Calculated properties

According to r2SCAN meta-GGA, VMoC (I41md, No. 109) has an average volume per atom of 12 Å^3/atom.
According to r2SCAN+U, Y3TiO6 (R-3) (remark: the magnetic order is undecided) has a magnetic moment of 0.1 μB per atom.
According to DD-r2SCANH with spin-orbit coupling, Cs8AuTl3In5Ga3 (R3c, No. 161) has a minimum direct energy gap less the fundamental gap with the dielectric-dependent hybrid DD-r²SCANH of 0.04 eV.
According to r2SCAN+U, pyroxmangite (MnSiO3) (P-1) has a net magnetic moment per magnetic atom with unconstrained spin directions of 0.00 μ_B.
According to r2SCAN meta-GGA, lanthanum yttrium oxide (R-3, No. 148) has a magnetic moment of 0.0 μB per atom.
According to r2SCAN meta-GGA, Ga8PbAs6Te (F-43m, No. 216) has a shear modulus G of 36 GPa and a Young's modulus (Y) of 90 GPa.
According to r2SCAN meta-GGA, InAl3N4 (Pna21, No. 33) has a computed direct gap Eg^dir of 3.11 eV.
According to r2SCAN meta-GGA, TcMn2C (Pnma, No. 62) has a maximum atomic magnetic moment μ_max of 2.88 μ_B, a μ0M of 0.00 T, an abs((N_↑ − N_↓)/(N_↑ + N_↓)) at EF of 0.00 % and an energetic preference for ferromagnetism over the lowest-lying alternative ordering of -183 meV per magnetic atom.
According to r2SCAN+rVV10, Ta2NO7 (P-1, No. 2) has a computed band gap of 2.0 eV.
At the r2SCAN+DMFT at 600 K with a fixed double counting level, Zr4VFe6Al (P-3m1, No. 164) (double counting: fixed, bands: r2scan, kelvin: 600) shows a share of the density of states projected onto magnetic ions at the poorer gap edge in dynamical mean-field theory (0 if there is no gap or a wide band sets it) of 0.00 %.
At the r2SCAN meta-GGA level, ScFe3Al2 (C2/m, No. 12) shows an average volume per atom of 14 Å^3/atom.
According to r2SCAN+U+rVV10, BiTiO3 (Cc) has an average volume per atom of 14 Å^3/atom.